First-principles data

With r2SCAN, we obtain for orthorhombic AlMo5 (#65) (+1.5% biaxial strain in the (010) plane, other dimensions held) (remark: doubtful) a strain-induced change in total energy of 10.93 meV atom⁻¹.
Calculations on trigonal In3Ga3P2As4 (#156) (+0.8% biaxial strain in the (11-20) plane) with PBEsol yield a strain-induced change in total energy of 1.005 meV atom⁻¹ and an average in-plane stress (σ_xx + σ_yy)/2 (tensile > 0) of 0.953 GPa.
With SevenNet-0 (machine-learned potential), we obtain for hexagonal TiAgGa (#194) (+1.5% biaxial strain in the (0001) plane) a strain-induced change in total energy of 4.057 meV atom⁻¹ and an average in-plane stress (σ_xx + σ_yy)/2 (tensile > 0) of 2.502 GPa.
Calculations on a 2D form of WMoO6 (-1% biaxial strain in its plane) with PBEsol yield a strain-induced change in total energy of 3.024 meV atom⁻¹ and a mean in-plane 2D stress (positive = tensile) of -2.428 N/m.